Calculated properties

We ran DFT (r2SCAN) on Pt₂CuSn in P4/mmm, No. 123 and found that its net magnetization is 0.00 μB per atom.

We ran r²SCAN+rVV10 on Hg3In in C222 and found that its net magnetization is 0.00 μB per atom.

When Cs₂₄Cr₇O₂₅(SeO₃) in P1, No. 1 is calculated with hybrid DFT (HSE06) (remark: the magnetic order is undecided), the net magnetization is 0.03 μB per atom.

When MgZn₁₁Mo₁₂O₄₈ in C2, No. 5 is calculated with r²SCANh, the net magnetization is 0.00 μB per atom.

We ran DFT (r2SCAN) on Ba₃PdAs₂ in Pnma, No. 62 and found that its net magnetization is 0.00 μB per atom.

When Ba₈Zr₇VO₂₄ in I4/mmm, No. 139 is calculated with r²SCAN0 (remark: the magnetic order is undecided), the net magnetization is 0.00 μB per atom.

We ran DFT (r2SCAN) on Ca₂PN₃ in Cmce, No. 64 and found that its net magnetization is 0.00 μB per atom.

When ordered Cd₀.₁₂₅Zn₀.₈₇₅O in Cm, No. 8 is calculated with hybrid DFT (HSE06), the net magnetization is 0.00 μB per atom.

When ZnAlAsSe in R3m is calculated with HSE06+D3, the net magnetization is 0.00 μB per atom.

When Gd₃CdAlS₇ in P6₃, No. 173 is calculated with DFT (r2SCAN) (remark: the magnetic order is undecided), the net magnetization is 0.00 μB per atom.

When Zn₂SiS₄ in I4̄2m, No. 121 is calculated with r²SCAN+rVV10, the net magnetization is 0.00 μB per atom.

When BaZnAl in Cmcm, No. 63 is calculated with optB86b-vdW, the net magnetization is 0.00 μB per atom.

When Sb3AsTe6 in P21/m is calculated with DFT (r2SCAN), the net magnetization is 0.00 μB per atom.

We ran r²SCAN+rVV10 on Mg2HgCdTe4 in I-42m and found that its net magnetization is 0.00 μB per atom.

When Sc9In3N2 in P-3m1 is calculated with r²SCAN+rVV10 (remark: the magnetic order is undecided), the net magnetization is 0.18 μB per atom.

When Ta₄InC₂ in Cmcm, No. 63 is calculated with DFT (r2SCAN), the net magnetization is 0.00 μB per atom.

When tetragonal Pb₃O₄ is calculated with DFT (r2SCAN), the net magnetization is 0.00 μB per atom.

We ran DFT (r2SCAN) on Ca₅Rh₂Hg in I4/mcm, No. 140 and found that its net magnetization is 0.14 μB per atom.

When Pb₄GeTe₅ in R3̄m, No. 166 is calculated with r²SCAN+rVV10, the net magnetization is 0.00 μB per atom.

We ran r²SCAN+rVV10 on KSrDyWO₆ in F4̄3m, No. 216 (remark: 4f moments left out) and found that its net magnetization is 0.00 μB per atom.

We ran DFT (r2SCAN) on MoMnAs2 in P21/m and found that its net magnetization is 0.00 μB per atom.

When Sr₂IrSi in R3m, No. 160 is calculated with r²SCAN+rVV10, the net magnetization is 0.00 μB per atom.

When Ru11IrO48 in C2 is calculated with r²SCAN+rVV10 (remark: the magnetic order is undecided), the net magnetization is 0.02 μB per atom.

We ran DFT (r2SCAN) on Ba3GeO5 in P4/ncc and found that its net magnetization is 0.00 μB per atom.